Simulation summary

* Ti2Si2MoC5 in P3m1, #156, ordered, space group P3m1, 12% unlike pairs: HSE12 (remark: doubtful: it includes the strain energy of another functional's geometry) energy per atom referenced to the P3m1-ordered phase with 25% unlike pairs 19.19 meV atom⁻¹
* In2NP in P3m1, #156, ordered, space group P3m1, 50% unlike pairs: r2SCAN meta-GGA energy per atom referenced to the P3m1-ordered phase with 25% unlike pairs 19.44 meV atom⁻¹
* GaAlN2 in P3m1, #156, ordered, space group P3m1, 38% unlike pairs: DFT-LDA (remark: doubtful: it includes the strain energy of another functional's geometry) energy per atom referenced to the P3m1-ordered phase with 25% unlike pairs -0.050 meV atom⁻¹
* Hg3Cd5S8 in P3m1, #156, ordered, space group P3m1, 38% unlike pairs: Stillinger-Weber (force field) energy per atom referenced to the P3m1-ordered phase with 25% unlike pairs 0.002 meV atom⁻¹
* Ga2PSb in P3m1, P3m1 order with 50% unlike pairs: r²SCAN+D3(BJ) (remark: doubtful: it includes the strain energy of another functional's geometry) energy per atom referenced to the P3m1-ordered phase with 25% unlike pairs 3.629 meV atom⁻¹